1. Rb2Ti2O5 [C2/m]: r2SCAN+U magnetic moment per atom 0.00 μB/atom
2. MgSc4Al6O16 [C2/m]: DFT (r2SCAN) optical dielectric constant calculated with r2SCAN 3.31
3. Cs$_3$AlO$_3$ [C2/m, #12]: DFT (r2SCAN) crystal density 4.93 g/cc, E$_{compound}$ − E$_{competing}$ phases 8 meV atom⁻¹, cohesive energy (E$_{coh}$) 4.11 eV per atom
4. GdZr$_6$VO$_{16}$ [P1, #1]: DFT (r2SCAN) crystal density 5.87 g/cc, cohesive energy (E$_{coh}$) 7.22 eV per atom
5. Cu$_2$SnSeS$_2$ [Cmc2$_1$, #36]: DFT (r2SCAN) atomic volume 21.0 Å^3/atom
6. MgZnS2 [P-4m2], (113) surface: DFT (r2SCAN) surface energy per unit area 0.78 J m-2
7. VCoB$_3$ [Cmcm, #63], (131) surface, no spin: DFT (r2SCAN) surface energy per unit area 2.46 J m-2
8. Zn$_7$In$_5$N$_8$ [P3m1, #156]: r2SCANh atomic volume 15.6 Å^3/atom
9. Hf$_3$NiSb$_7$ [Pnma, #62]: DFT (r2SCAN) atomic volume 22.5 Å^3/atom
10. Ta2IrPtGaGe [R3m]: DFT (r2SCAN) rigidity modulus 82 GPa, E-modulus 216 GPa
11. PdSn$_2$ [Cmce, #64]: DFT (r2SCAN) crystal density 8.68 g/cc, E$_{compound}$ − E$_{competing}$ phases 5 meV atom⁻¹, density of states at the Fermi level 0.34 per eV per atom
12. Cs2AgTaTeS3 [Cc]: r2SCAN+rVV10 B$_0$ 17 GPa
13. La$_3$Mg$_3$Ni$_2$Al [P$\bar{6}$2m, #189], (10$\bar{1}$1) surface, no spin: DFT (PBEsol) surface energy per unit area 0.94 J m-2
14. NbPd$_{17}$Au$_7$Zn$_{11}$Al$_{12}$ [P3m1, #156]: DFT (r2SCAN) crystal density 10.17 g/cc, E$_{compound}$ − E$_{competing}$ phases 50 meV atom⁻¹, cohesive energy (E$_{coh}$) 3.92 eV per atom, density of states at the Fermi level 0.25 per eV per atom
15. CuInZrSe$_2$S [Pnma, #62]: r2SCAN+rVV10 B$_0$ 41 GPa
16. BAs$_3$O$_6$ [P$\bar{1}$, #2]: hybrid DFT (HSE06) computed smallest direct band-gap energy E$_g$,dir 5.46 eV, crystal density 2.88 g/cc